Simulation summary

an isolated system of one neutral molybdenum atom and one neutral iridium atom (lowest-lying state found, central collision (b = 0), energy in the centre-of-mass frame) was studied in scalar-relativistic r2SCAN (remark: not checked against measurements; lacks spin-orbit coupling, which matters here), where its closest-approach distance at 1 eV equals 1.708 Å, its closest-approach distance at 3 eV equals 1.659 Å, its closest-approach distance at 10 eV equals 1.546 Å, its closest-approach distance at 30 eV equals 1.386 Å and its closest-approach distance at 100 eV equals 1.168 Å. Within scalar-relativistic r2SCAN, an isolated system of one neutral aluminum atom and one neutral silver atom (lowest-lying state found, central collision (b = 0), energy in the centre-of-mass frame) (remark: not checked against measurements) is found to have a closest-approach distance at 1000 eV of 0.525 Å and a closest-approach distance at 3000 eV of 0.3544 Å. Within scalar-relativistic LDA, an isolated system of one neutral sulfur atom and one neutral chlorine atom (lowest-lying state found, central collision (b = 0), energy in the centre-of-mass frame) (remark: not checked against measurements) is found to have a closest-approach distance at 1000 eV of 0.4328 Å and a closest-approach distance at 3000 eV of 0.2698 Å. an isolated system of one neutral magnesium atom and one neutral aluminum atom (lowest-lying state found, central collision (b = 0), energy in the centre-of-mass frame) was studied in scalar-relativistic CCSD(T) (remark: not checked against measurements), where its closest-approach distance at 1000 eV equals 0.3558 Å and its closest-approach distance at 3000 eV equals 0.2187 Å. an isolated pair of neutral V and Xe atoms (lowest electronic state found, head-on collision, by centre-of-mass energy) was studied in scalar-relativistic ωB97M-V (remark: not checked against measurements), where its closest-approach distance at 1000 eV equals 0.617 Å and its closest-approach distance at 3000 eV equals 0.4354 Å. Within scalar-relativistic Hartree-Fock, an isolated system of one neutral germanium atom and one neutral technetium atom (lowest-lying state found, central collision (b = 0), energy in the centre-of-mass frame) (remark: not checked against measurements) is found to have a closest-approach distance at 3 eV of 1.867 Å, a closest-approach distance at 10 eV of 1.636 Å, a closest-approach distance at 30 eV of 1.391 Å, a closest-approach distance at 100 eV of 1.105 Å, a closest-approach distance at 300 eV of 0.852 Å and a closest-approach distance at 1000 eV of 0.619 Å. an isolated system of one neutral fluorine atom and one neutral barium atom (lowest-lying state found, central collision (b = 0), energy in the centre-of-mass frame) was studied in scalar-relativistic r2SCAN (remark: not checked against measurements), where its closest-approach distance at 1000 eV equals 0.4927 Å and its closest-approach distance at 3000 eV equals 0.3263 Å. Within scalar-relativistic r2SCAN, an isolated system of one neutral neon atom and one neutral hafnium atom (lowest-lying state found, central collision (b = 0), energy in the centre-of-mass frame) (remark: not checked against measurements) is found to have a closest-approach distance at 1000 eV of 0.507 Å and a closest-approach distance at 3000 eV of 0.3475 Å. Within scalar-relativistic ωB97M-V, an isolated system of one neutral sulfur atom and one neutral vanadium atom (lowest-lying state found, central collision (b = 0), energy in the centre-of-mass frame) (remark: not checked against measurements) is found to have a closest-approach distance at 1000 eV of 0.4602 Å and a closest-approach distance at 3000 eV of 0.3018 Å. Within scalar-relativistic LDA, an isolated pair of neutral Ba atoms (lowest electronic state found, head-on collision, by centre-of-mass energy) (remark: not checked against measurements) is found to have a closest-approach distance at 1000 eV of 0.751 Å and a closest-approach distance at 3000 eV of 0.538 Å. an isolated system of one neutral lithium atom and one neutral nitrogen atom (lowest-lying state found, central collision (b = 0), energy in the centre-of-mass frame) was studied in scalar-relativistic ωB97M-V (remark: not checked against measurements), where its closest-approach distance at 1 eV equals 1.249 Å, its closest-approach distance at 3 eV equals 1.145 Å, its closest-approach distance at 10 eV equals 0.898 Å, its closest-approach distance at 30 eV equals 0.634 Å, its closest-approach distance at 100 eV equals 0.4205 Å and its closest-approach distance at 300 eV equals 0.2741 Å. an isolated system of one neutral argon atom and one neutral hafnium atom (lowest-lying state found, central collision (b = 0), energy in the centre-of-mass frame) was studied in scalar-relativistic PBE0 (remark: not checked against measurements), where its closest-approach distance at 300 eV equals 0.831 Å, its closest-approach distance at 1000 eV equals 0.591 Å and its closest-approach distance at 3000 eV equals 0.4204 Å. an isolated pair of neutral Ru and Pd atoms (lowest electronic state found, head-on collision, by centre-of-mass energy) was studied in scalar-relativistic LDA (remark: not checked against measurements), where its closest-approach distance at 1 eV equals 1.763 Å, its closest-approach distance at 3 eV equals 1.695 Å, its closest-approach distance at 10 eV equals 1.554 Å, its closest-approach distance at 30 eV equals 1.372 Å, its closest-approach distance at 100 eV equals 1.132 Å and its closest-approach distance at 300 eV equals 0.913 Å. an isolated system of one neutral oxygen atom and one neutral vanadium atom (lowest-lying state found, central collision (b = 0), energy in the centre-of-mass frame) was studied in scalar-relativistic r2SCAN (remark: not checked against measurements), where its closest-approach distance at 300 eV equals 0.554 Å, its closest-approach distance at 1000 eV equals 0.3652 Å and its closest-approach distance at 3000 eV equals 0.2258 Å. an isolated system of one neutral hydrogen atom and one neutral argon atom (lowest-lying state found, central collision (b = 0), energy in the centre-of-mass frame) was studied in scalar-relativistic ωB97M-V (remark: not checked against measurements), where its closest-approach distance at 1000 eV equals 0.1261 Å and its closest-approach distance at 3000 eV equals 0.0591 Å. Within scalar-relativistic r2SCAN, an isolated system of one neutral palladium atom and one neutral silver atom (lowest-lying state found, central collision (b = 0), energy in the centre-of-mass frame) (remark: not checked against measurements) is found to have a closest-approach distance at 1 eV of 1.990 Å, a closest-approach distance at 3 eV of 1.879 Å, a closest-approach distance at 10 eV of 1.684 Å, a closest-approach distance at 30 eV of 1.461 Å, a closest-approach distance at 100 eV of 1.190 Å and a closest-approach distance at 300 eV of 0.937 Å. Within scalar-relativistic r2SCAN, an isolated system of one neutral sulfur atom and one neutral mercury atom (lowest-lying state found, central collision (b = 0), energy in the centre-of-mass frame) (remark: not checked against measurements) is found to have a closest-approach distance at 1 eV of 1.883 Å, a closest-approach distance at 3 eV of 1.765 Å, a closest-approach distance at 10 eV of 1.570 Å, a closest-approach distance at 30 eV of 1.344 Å, a closest-approach distance at 100 eV of 1.074 Å and a closest-approach distance at 300 eV of 0.842 Å. Within scalar-relativistic MP2, an isolated pair of neutral Be and Mn atoms (lowest electronic state found, head-on collision, by centre-of-mass energy) (remark: not checked against measurements) is found to have a closest-approach distance at 1 eV of 2.194 Å, a closest-approach distance at 10 eV of 1.170 Å, a closest-approach distance at 30 eV of 0.892 Å, a closest-approach distance at 100 eV of 0.663 Å, a closest-approach distance at 300 eV of 0.4622 Å and a closest-approach distance at 1000 eV of 0.2876 Å. an isolated system of one neutral helium atom and one neutral lead atom (lowest-lying state found, central collision (b = 0), energy in the centre-of-mass frame) was studied in scalar-relativistic ωB97M-V (remark: not checked against measurements; lacks spin-orbit coupling, which matters here), where its closest-approach distance at 1 eV equals 1.828 Å, its closest-approach distance at 3 eV equals 1.552 Å, its closest-approach distance at 10 eV equals 1.249 Å, its closest-approach distance at 30 eV equals 0.984 Å and its closest-approach distance at 100 eV equals 0.710 Å. an isolated system of one neutral zirconium atom and one neutral lutetium atom (lowest-lying state found, central collision (b = 0), energy in the centre-of-mass frame) was studied in scalar-relativistic ωB97M-V (remark: not checked against measurements), where its closest-approach distance at 1 eV equals 2.028 Å, its closest-approach distance at 3 eV equals 1.888 Å, its closest-approach distance at 10 eV equals 1.670 Å, its closest-approach distance at 30 eV equals 1.439 Å, its closest-approach distance at 100 eV equals 1.166 Å and its closest-approach distance at 300 eV equals 0.931 Å. an isolated system of one neutral magnesium atom and one neutral lutetium atom (lowest-lying state found, central collision (b = 0), energy in the centre-of-mass frame) was studied in scalar-relativistic MP2 (remark: not checked against measurements), where its closest-approach distance at 1 eV equals 2.488 Å, its closest-approach distance at 3 eV equals 2.089 Å, its closest-approach distance at 10 eV equals 1.659 Å, its closest-approach distance at 30 eV equals 1.328 Å, its closest-approach distance at 100 eV equals 1.012 Å and its closest-approach distance at 300 eV equals 0.750 Å. Within scalar-relativistic CCSD(T), an isolated system of one neutral technetium atom and one neutral lanthanum atom (lowest-lying state found, central collision (b = 0), energy in the centre-of-mass frame) (remark: not checked against measurements; less sure, as one determinant describes the pair poorly) is found to have a closest-approach distance at 1000 eV of 0.714 Å. Within scalar-relativistic CCSD(T), an isolated system of one neutral potassium atom and one neutral lead atom (lowest-lying state found, central collision (b = 0), energy in the centre-of-mass frame) (remark: not checked against measurements) is found to have a closest-approach distance at 300 eV of 0.891 Å and a closest-approach distance at 1000 eV of 0.641 Å. an isolated pair of neutral He and Rh atoms (lowest electronic state found, head-on collision, by centre-of-mass energy) was studied in scalar-relativistic LDA (remark: not checked against measurements), where its closest-approach distance at 1 eV equals 1.353 Å, its closest-approach distance at 3 eV equals 1.228 Å, its closest-approach distance at 10 eV equals 1.041 Å, its closest-approach distance at 30 eV equals 0.843 Å, its closest-approach distance at 100 eV equals 0.619 Å and its closest-approach distance at 300 eV equals 0.4397 Å. Within scalar-relativistic MP2, an isolated system of one neutral argon atom and one neutral titanium atom (lowest-lying state found, central collision (b = 0), energy in the centre-of-mass frame) (remark: not checked against measurements) is found to have a closest-approach distance at 1000 eV of 0.4738 Å and a closest-approach distance at 3000 eV of 0.3103 Å. an isolated system of one neutral scandium atom and one neutral hafnium atom (lowest-lying state found, central collision (b = 0), energy in the centre-of-mass frame) was studied in scalar-relativistic ωB97M-V (remark: not checked against measurements), where its closest-approach distance at 300 eV equals 0.837 Å, its closest-approach distance at 1000 eV equals 0.610 Å and its closest-approach distance at 3000 eV equals 0.4361 Å. Within scalar-relativistic CCSD(T), an isolated system of one neutral oxygen atom and one neutral iron atom (lowest-lying state found, central collision (b = 0), energy in the centre-of-mass frame) (remark: not checked against measurements) is found to have a closest-approach distance at 1 eV of 1.254 Å, a closest-approach distance at 3 eV of 1.208 Å, a closest-approach distance at 10 eV of 1.092 Å, a closest-approach distance at 30 eV of 0.927 Å, a closest-approach distance at 100 eV of 0.720 Å and a closest-approach distance at 300 eV of 0.548 Å. Within scalar-relativistic r2SCAN, an isolated system of one neutral manganese atom and one neutral cadmium atom (lowest-lying state found, central collision (b = 0), energy in the centre-of-mass frame) (remark: not checked against measurements) is found to have a closest-approach distance at 1 eV of 2.256 Å, a closest-approach distance at 3 eV of 1.974 Å, a closest-approach distance at 10 eV of 1.671 Å, a closest-approach distance at 30 eV of 1.393 Å, a closest-approach distance at 100 eV of 1.086 Å and a closest-approach distance at 300 eV of 0.830 Å. an isolated system of one neutral zirconium atom and one neutral thallium atom (lowest-lying state found, central collision (b = 0), energy in the centre-of-mass frame) was studied in scalar-relativistic PBE0 (remark: not checked against measurements; lacks spin-orbit coupling, which matters here), where its closest-approach distance at 1 eV equals 2.210 Å, its closest-approach distance at 3 eV equals 2.076 Å, its closest-approach distance at 10 eV equals 1.831 Å, its closest-approach distance at 30 eV equals 1.556 Å and its closest-approach distance at 100 eV equals 1.244 Å. an isolated system of one neutral sulfur atom and one neutral iodine atom (lowest-lying state found, central collision (b = 0), energy in the centre-of-mass frame) was studied in scalar-relativistic CCSD(T) (remark: not checked against measurements), where its closest-approach distance at 1 eV equals 1.867 Å, its closest-approach distance at 3 eV equals 1.785 Å, its closest-approach distance at 10 eV equals 1.621 Å, its closest-approach distance at 30 eV equals 1.407 Å, its closest-approach distance at 100 eV equals 1.115 Å and its closest-approach distance at 300 eV equals 0.834 Å. an isolated system of one neutral boron atom and one neutral calcium atom (lowest-lying state found, central collision (b = 0), energy in the centre-of-mass frame) was studied in scalar-relativistic CCSD(T) (remark: not checked against measurements), where its closest-approach distance at 1000 eV equals 0.3023 Å and its closest-approach distance at 3000 eV equals 0.1758 Å. Within scalar-relativistic Hartree-Fock, an isolated pair of neutral Ga and Ir atoms (lowest electronic state found, head-on collision, by centre-of-mass energy) (remark: not checked against measurements; lacks spin-orbit coupling, which matters here) is found to have a closest-approach distance at 1 eV of 1.972 Å, a closest-approach distance at 3 eV of 1.832 Å, a closest-approach distance at 10 eV of 1.627 Å, a closest-approach distance at 30 eV of 1.402 Å and a closest-approach distance at 100 eV of 1.132 Å.